Simulation summary

compound & space group & case & method & remark & result \\
\hline
Ag$_4$Sr$_3$BaSb$_4$ & No. 12 & - & DFT (PBEsol) & - & volume 28 Å³ per atom \\
Mg6Bi2N & Fm-3m & - & MS0 & - & N(E) within ~0.2 eV of E$_F$ 0.300 states/eV per atom \\
vulcanite copper monotelluride & - & - & HSE12s & - & average band velocity magnitude at E$_F$ 8.824 10⁵ m/s \\
Zn$_3$Ag$_2$ & No. 164 & - & HSE06 hybrid DFT & - & N(E) within ~0.2 eV of E$_F$ 0.322 states/eV per atom \\
GaInCu$_2$Se$_4$ & No. 82 & under uniaxial strain of +2% in the [110] direction & GAM & - & lowest zone-center optical phonon frequency (negative if imaginary) 56.34 1/cm \\
ZnLiSBr & No. 156 & keeping the LiCdSBr lattice & r2SCAN meta-GGA & - & theoretical E$_g$ 2.3 eV \\
InNi$_6$Ta & No. 187 & - & r2SCAN meta-GGA & - & D$_{calc}$ 11.01 g/cm^3; mean nearest-neighbour distance 2.507 angstrom; lattice parameter a 5.186 angstrom; c lattice constant 4.197 angstrom; average of the 12 shortest interatomic distances from the In site 2.611 angstrom \\
K$_2$Rb$_2$CsH$_5$ & No. 12 & - & HSE06 hybrid DFT & doubtful & hole eff. mass (directional harmonic avg.) 0.953 mₑ \\
Al$_2$Ga$_2$NSb$_3$ & No. 160 & - & DFT (PBEsol) & - & volume 24 Å³ per atom \\
CuSr$_2$LiO$_4$ & No. 123 & - & DFT (PBEsol) & - & volume 13 Å³ per atom \\
Ni$_5$SiAs & No. 123 & - & HSE03 & - & N(E) within ~0.2 eV of E$_F$ 0.437 states/eV per atom; isotropic shear modulus μ (Hill approximation) 68.34 GPa; aggregate Young's modulus Y (VRH) 184.1 GPa; elastic stiffness coefficient c$_{11}$ 278.6 GPa; elastic stiffness coefficient c$_{12}$ 140.3 GPa; elastic stiffness coefficient c$_{13}$ 177.3 GPa \\
In$_2$AuCu$_5$ & No. 139 & - & optB88-vdW & - & N(E) within ~0.2 eV of E$_F$ 0.283 states/eV per atom \\